TiTaAl<sub>6</sub> in No. 12 by MS-B86bl (remark: doubtful: it includes the strain energy of another functional's geometry) => E<sub>form</sub> -0.36 eV atom⁻¹
RuPtCuAl in No. 47 by RPA@r2SCAN => E<sub>form</sub> -0.41 eV atom⁻¹
PtRhSi in No. 216 by r2SCAN => E<sub>form</sub> -0.87 eV atom⁻¹
Al3BN4 in R3m by HSE06 => E<sub>form</sub> -1.18 eV atom⁻¹